Calculated properties

Within r2SCAN with semicore states, an O atom (bonded to 2 In and 1 Ga at 1.83 to 2.21 Å) in amorphous InGaZnO4 (defect-free, quenched sample 8) (remark: such values missed their lab check; a learned potential made the glass) is found to have a quadrupole coupling C_Q of ¹⁷O of -5.01 MHz.